First-principles data

At the DFT (PBEsol) level, the Cl adatom on the (111) surface of cubic copper in Fm-3m (hcp-hollow adsorption of Cl midway between close-packed steps (type B, triangular microfacet), 3-fold coordinated by terrace Cu, Cl–Cl spacing 7.6 Å in the step direction, unreconstructed vicinal (332) with 11.7 Å terraces) (remark: converged only to about 0.04 eV) shows a change in the work function from the clean surface's of 0.08 eV.